Simulation summary

Compound, Symmetry, Case, Functional, Remark, Result, experiment
CaRhAs, P-6m2, -, SevenNet-l3i5 (machine-learned potential), -, E_form -0.8 eV atom⁻¹, -
LaPdAl, P-6m2, at the lattice parameters of LaPdGa, DFT (PBEsol), -, ρλ perpendicular to the c-axis 10.47 10⁻¹⁶ Ω m²; ρ_0λ along c 11.80 10⁻¹⁶ Ω m², -
TiIrSi, Pnma, -, r2SCAN meta-GGA, without LO-TO splitting, highest optical phonon frequency at Γ 459 cm-1, -
LaLuO₃, R-3, -, DFT-LDA, -, theoretical band gap E_g 3.6 eV, "LaLuO3 (perovskite, Pnma): optical gap 5.6 eV"